Calculated properties

rVV10 gives HgPbSe2 in R3m an enthalpy of formation of -0.15 eV/atom.
PBEsol gives PdSnS2 in R-3m a K0 of 95 GPa.
HSE06 gives ZnCd3S3Te in Pm a calculated bandgap of 1.69 eV.
r2SCAN+D3(BJ) predicts that Ac3H3I2ClBr3 in Cm has an average volume per atom of 29.8 A^3/atom.
r²SCAN gives CuNb2 in P4/nmm a calculated bandgap of 0.00 eV.
SCAN gives CoAgB in P4/nmm (on the lattice of MgCoB) a calculated bandgap of 0.00 eV.
PBEsol gives CaSr3O4 in Cmmm a lowest zone-center optical phonon frequency (negative if imaginary) of 107.9 cm-1, a mean high-frequency relative permittivity of 3.879, a Tr(κL)/3 at room temperature of 6.228 W/(m K), a κl,avg (300 K, no isotope scattering) of 6.242 W/(m K) and a mean long-wavelength refractive index of 1.970.
PBEsol gives Cd4MgTe5 in Imm2 a hole effective mass (harmonic mean over directions) of 0.223 m_0.